Simulation summary

formula	symmetry	method	result	expt.
RbMnPuS3	Cmcm	r2SCAN+rVV10 shifted to the HSE06 gap	refractive index along the a axis at 589 nm 2.53; real part of the refractive index for E ∥ b at 589 nm 2.10; refractive index for 589 nm light polarised parallel to the c-axis 2.56	-
CuPdBr4	C2/m	r2SCAN+rVV10 shifted to the HSE06 gap	refractive index at 14° from [001] at a wavelength of 589 nm 2.19; principal refractive index at 589 nm (14° from a) 2.87; real part of the refractive index for E ∥ b at 589 nm 3.67	-
TlGaUBr6	P-31c	r2SCAN+U shifted to the HSE06 gap	real part of the refractive index at 589 nm with the electric field perpendicular to c 2.03; refractive index for 589 nm light polarised parallel to the c-axis 1.95	-
LaCrTeO6	P-31c	r2SCAN+U shifted to the HSE06 gap	real part of the refractive index at 589 nm with the electric field perpendicular to c 1.99; refractive index for 589 nm light polarised parallel to the c-axis 1.93	-
sekaninaite (Fe2Al4Si5O18)	-	r2SCAN+U shifted to the HSE06 gap	refractive index along the a axis at 589 nm 1.56; real part of the refractive index for E ∥ b at 589 nm 1.57; refractive index for 589 nm light polarised parallel to the c-axis 1.55	refractive index 1.57 (sekaninaite, orthorhombic, at 589 nm)
Cu2MgMn4(PO4)6	P1	r2SCAN+U shifted to the HSE06 gap	refractive index at 33° from [001] at a wavelength of 589 nm 1.79; principal refractive index at 589 nm (46° from a) 1.89; n (λ = 589 nm, E at 19° to b) 1.95	-
C9H16ClNO5	P-1	r2SCAN+rVV10 shifted to the HSE06 gap	refractive index at 58° from [001] at a wavelength of 589 nm 1.58; principal refractive index at 589 nm (40° from a) 1.75; refractive index at 32° from [001] at a wavelength of 589 nm 1.77	-
BaCu2SnSe4	Ama2	r2SCAN+rVV10 shifted to the HSE06 gap	refractive index along the a axis at 589 nm 3.44; real part of the refractive index for E ∥ b at 589 nm 3.16; refractive index for 589 nm light polarised parallel to the c-axis 3.61	-